Simulation summary

When MnCoP$_{2}$ [#31] is calculated with DFT-r2SCAN, the formation energy is -0.52 eV per atom.

We ran DFT-r2SCAN on La5MgAg4 [P4/mmm] and found that its formation energy is -0.23 eV per atom.

We ran r2SCAN+U on PbMn(SO$_{4}$)$_{2}$ [#96] and found that its formation energy is -1.77 eV per atom.

When Zr$_{2}$Co$_{2}$Ga [#15] is calculated with DFT-r2SCAN, the formation energy is -0.39 eV per atom.